formula	case	method	remark	result
a 6-atom Ti cluster on bare rutile TiO2(110)	lowest form found, unreacted with the surface	GGA-PBEsol	the same calculation in r2SCAN+rVV10 missed its lab check; a larger cell may hold a lower, longer shape; rests on an intact structure that is metastable against reacting with the surface; a cluster reacted with the surface in this method; depends on the slab's thickness; the flat form isn't level	per-atom energy with the bulk metal as zero 0.28 eV; mean adsorption energy per atom relative to free atoms (positive = exothermic) 5.54 eV
W_2 adsorbed on Si(100)-(2×1) with every dimer terminated as OH–Si–Si–H and all OH ends on the same side of the row	energetically lowest form found, including reactive binding to the surface	rev-vdW-DF2	the same calculation in r2SCAN+rVV10 missed its lab check; an atom lies within the surface; the lowest form lies wholly beneath the top layer; it reacts with the surface, and a lower structure may well be missing	per-atom energy with the bulk metal as zero 2.91 eV
2-atom Ru cluster on clean TiSi₂(001) in the C54 structure	energetically lowest form found, including reactive binding to the surface	RPBE	the same calculation in r2SCAN+rVV10 missed its lab check; it reacts with the surface, and a lower structure may well be missing; the thin slab distorts; the surface is metastable, as it has a lower form	per-atom energy with the bulk metal as zero -1.10 eV; mean adsorption energy per atom relative to free atoms (positive = exothermic) 7.08 eV
cluster of 5 Pd atoms on Ag(111)	lowest-energy isomer identified, without surface reaction	r2SCAN+rVV10	this method missed its lab check; rests on an intact structure that is metastable against reacting with the surface; this method wrongly makes the bulk metal magnetic	per-atom energy with the bulk metal as zero 0.83 eV
Nb4 cluster adsorbed on the clean (1̄11) surface of monoclinic HfO₂	lowest-energy isomer identified, without surface reaction	GGA-PBEsol	the same calculation in r2SCAN+rVV10 missed its lab check	per-atom energy with the bulk metal as zero 2.14 eV; dissociation energy into adsorbed 2-atom and 2-atom clusters 3.33 eV
Re_6/SiO₂(101) (α-cristobalite, 2.4 OSiMe3 nm⁻², 2.4 OH nm⁻²)	lowest-energy isomer identified, without surface reaction	r2SCAN+rVV10	this method missed its lab check; may include a change of the surface itself; an atom lies within the surface; rests on an intact structure that is metastable against reacting with the surface	per-atom energy with the bulk metal as zero 3.51 eV; mean adsorption energy per atom relative to free atoms (positive = exothermic) 4.45 eV; dissociation energy into adsorbed 4-atom and 2-atom clusters 7.70 eV; dissociation energy into adsorbed 3-atom and 3-atom clusters 9.02 eV
a 2-atom Co cluster on Mo(110), with half a layer of O in threefold hollows (2×1)	lowest form found, including any reaction with the surface	r2SCAN+rVV10	this method missed its lab check; it reacts with the surface, and a lower structure may well be missing; the reference is hcp Co, though this method puts fcc lower	per-atom energy with the bulk metal as zero 1.28 eV
4-atom zinc nucleus on the clean TiN(100) surface	lowest-energy isomer identified, without surface reaction	RPBE	the same calculation in r2SCAN+rVV10 missed its lab check; the program warned about an electronic state	per-atom energy with the bulk metal as zero 0.59 eV; mean adsorption energy per atom relative to free atoms (positive = exothermic) 0.15 eV; dissociation energy into adsorbed 2-atom and 2-atom clusters 0.40 eV
a 2-atom Rh cluster on bare monoclinic ZrO2(-111)	lowest form found, unreacted with the surface	r2SCAN+rVV10	this method missed its lab check	per-atom energy with the bulk metal as zero 2.42 eV; mean adsorption energy per atom relative to free atoms (positive = exothermic) 3.37 eV